Calculations on tetragonal HfCoNiSi2 (I-4m2, No. 119) with RPBE (remark: doubtful: it includes the strain energy of another functional's geometry) yield a formation energy of -0.70 eV atom⁻¹.
Calculations on orthorhombic CdCO3 (Pnma, No. 62) with MACE-MPA-0 (machine-learned potential) yield a formation energy of -1.50 eV atom⁻¹. Experimentally, CdCO3 (otavite, R-3c) has a formation enthalpy of -750.6 kJ/mol (298 K).
Calculations on a two-dimensional (2D) nanosheet of CrWMo2As4I4 with DFT (LDA) yield a formation energy of -0.06 eV atom⁻¹.
With SevenNet-0 (machine-learned potential), we obtain for zinc-blende GaN (F-43m) a formation energy of -0.51 eV atom⁻¹. Experiment gives GaN (P63mc) a formation enthalpy of -37.7 kcal/mol, or -0.817 eV/atom (N2 equilibrium pressure).
Calculations on cubic Nb4C3N (Pm-3m, No. 221) with DFT-PBE yield a formation energy of -0.79 eV atom⁻¹.
Calculations on Janus PtSSe with PET-OMAD-S (machine-learned potential) (remark: doubtful: it includes the strain energy of another functional's geometry) yield a formation energy of -0.41 eV atom⁻¹.
With LAK, we obtain for cubic SrCaTi2O6 (Fm-3m, No. 225) a formation energy of -3.48 eV atom⁻¹.
Calculations on Ge4TeSe3 (R3m) with DFT-PBE yield a formation energy of -0.18 eV atom⁻¹.